First-principles data

At the DFT-r2SCAN level, RbCu2Zn2As3 [P-4m2, #115] shows a density of states N(E) averaged over approximately EF ± 0.2 eV of 0.424 states/eV per atom.
At the EV93 level, Ag6ZnGa [P-6m2, #187] (at 9 GPa) (remark: doubtful: the k-mesh, or the interpolation on it, may be too coarse) shows a density of states N(E) averaged over approximately EF ± 0.2 eV of 0.271 states/eV per atom.
At the DFT-HSE06 level, AgAu2Pb [Cmc2_1, #36] (-2.25% biaxial strain in the (100) plane, other dimensions held) shows a density of states N(E) averaged over approximately EF ± 0.2 eV of 0.257 states/eV per atom, a strain energy per atom of 13.06 meV atom⁻¹ and a mean in-plane stress σ∥ (positive = tensile) of -4.857 GPa.
According to DFT-r2SCAN, VAu [P4/mmm, #123] (+3% uniaxial strain along [001]) (remark: doubtful) has a density of states N(E) averaged over approximately EF ± 0.2 eV of 1.107 states/eV per atom and an axial stress under uniaxial loading (tensile positive) of 2.996 GPa.
At the rev-vdW-DF2 level, BaZrP2 [R-3m, #166] shows a density of states N(E) averaged over approximately EF ± 0.2 eV of 0.175 states/eV per atom and a Fermi-surface average of vF of 5.385 10⁵ m/s.